Calculations on P4/mmm MnPt(110) on Fd-3m La2Zr2O7(110) with r²SCAN+rVV10 (remark: this method failed a lab check: work of separation) yield an ideal work of separation (W_sep) of 1.26 J/m².
Calculations on a fcc Pt(100)/cubic PbS(100) junction with r²SCAN+rVV10 (remark: this method failed a lab check: work of separation) yield an ideal work of separation (W_sep) of 2.03 J/m².
With r²SCAN+rVV10, we obtain for Pnma SrTa2O6(101) on Fm-3m PbS(111) an ideal work of separation (W_sep) of 0.905 J/m², a minimum distance across the interface d_min of 2.52 Å and an interface dipole Δ of -1.03 eV.
With r²SCAN+rVV10, we obtain for Im-3m Li(110) on P63/m Nb3Se4(10-10) an ideal work of separation (W_sep) of 1.66 J/m², a minimum distance across the interface d_min of 2.51 Å and a work function difference (Li minus Nb3Se4) of -1.75 eV.
Calculations on Fm-3m Ag(111) on I41/a SrWO4(112) with r²SCAN+rVV10 (remark: this method failed a lab check: work of separation) yield an ideal work of separation (W_sep) of 0.576 J/m².
Calculations on a fcc Pd(111)/trigonal SiO2(01-11) junction with r²SCAN+rVV10 (remark: this method failed a lab check: work of separation) yield an ideal work of separation (W_sep) of 1.11 J/m².
With r²SCAN+rVV10, we obtain for F-43m BP(111)B on P63/mmc MoTe2(0001), fit 2 an ideal work of separation (W_sep) of 0.592 J/m² and a minimum distance across the interface d_min of 3.34 Å.
Calculations on I-4 Ni3P(110) on Pm-3m Ti3InN(100) with r²SCAN+rVV10 yield an ideal work of separation (W_sep) of 3.70 J/m², a minimum distance across the interface d_min of 2.02 Å and a work function difference (Ni3P minus Ti3InN) of 1.24 eV.
Calculations on a cubic CeO2(111)/trigonal ZrS2(0001) junction with r²SCAN+rVV10 yield an ideal work of separation (W_sep) of 0.409 J/m², a minimum distance across the interface d_min of 3.32 Å and an interface dipole Δ of 0.354 eV.
With r²SCAN+rVV10, we obtain for a cubic InSb(111)A/rhombohedral La4Ti3O12(0001) junction an ideal work of separation (W_sep) of 0.812 J/m², a minimum distance across the interface d_min of 2.27 Å and an interface dipole Δ of 1.29 eV.
With r²SCAN+rVV10, we obtain for a CsCl-type PrHg(110)/bcc Ta(110) junction an ideal work of separation (W_sep) of 2.82 J/m², a minimum distance across the interface d_min of 2.93 Å and a work function difference (PrHg minus Ta) of -1.61 eV.
Calculations on a cubic Cu3NbS4(100)/hexagonal GaN(11-20) junction with r²SCAN+rVV10 yield an ideal work of separation (W_sep) of 0.905 J/m², a minimum distance across the interface d_min of 1.89 Å and an interface dipole Δ of -0.468 eV.
With r²SCAN+rVV10, we obtain for C2/m As2Te3(001) on P-3m1 Ag2BaS2(0001) an ideal work of separation (W_sep) of 0.534 J/m², a minimum distance across the interface d_min of 2.65 Å and an interface dipole Δ of -0.223 eV.
With r²SCAN+rVV10, we obtain for a hexagonal WSe2(0001)/cubic SrZrO3(100) junction an ideal work of separation (W_sep) of 0.504 J/m², a minimum distance across the interface d_min of 3.07 Å and an interface dipole Δ of -0.0734 eV.
Calculations on a trigonal PtSe2(0001)/hexagonal C(0001) junction, lattice match 2 with r²SCAN+rVV10 yield an ideal work of separation (W_sep) of 0.335 J/m², a minimum distance across the interface d_min of 3.46 Å and a work function difference (PtSe2 minus C) of 0.646 eV.
Calculations on P63/mmc NiSb(10-11) on I-42d CdSnP2(100) with r²SCAN+rVV10 (remark: this method failed a lab check: work of separation) yield an ideal work of separation (W_sep) of 1.64 J/m².